1. ordered Ge0.2Si0.8 (space group Imma, orthorhombic): PET-OMat-S (machine-learned potential) cell volume per atom 21 Å^3/atom
2. yttrium copper cobalt phosphide YCuCoP2 (space group I-4m2, tetragonal), uniaxial [001] strain of -3%: PW91 density of electronic states g(E) within roughly 0.2 eV on either side of the Fermi level 0.351 states/eV per atom
3. anatase HfO2 (space group I41/amd): DFT-PBEsol (remark: without LO-TO splitting) highest Γ-point phonon frequency 659 cm^-1 [experiment: HfO2 (monoclinic, P21/c): highest zone-centre phonon = 774 cm⁻¹ (highest Raman-active mode, Raman spectroscopy)]
4. GeSi5N8 (space group Pm): DFT-PBEsol softest optical mode frequency at q = 0 (negative if unstable) 151.0 cm^-1, average high-frequency dielectric constant 4.423, orientationally averaged refractive index in the long-wavelength limit 2.103